DFT results

GeTe$_{2}$Se$_{2}$S$_{6}$O$_{18}$F$_{6}$ in P-1; r2SCAN+D4; calculated density: 3.10 g cm⁻³; decomposition energy (negative if stable): 35 meV per atom
Hf$_{2}$TaCo$_{20}$B$_{6}$ in Fm-3m; DFT-r2SCAN; E$_{f}$: -0.25 eV/atom
MgAl$_{2}$S$_{4}$ (magnesium thioaluminate) in Imma; DFT-r2SCAN; net magnetization: 0.00 Bohr magnetons per atom
As$_{2}$SeS$_{2}$ in C2/m; r2SCAN+rVV10; average volume per atom: 22.8 Å^3/atom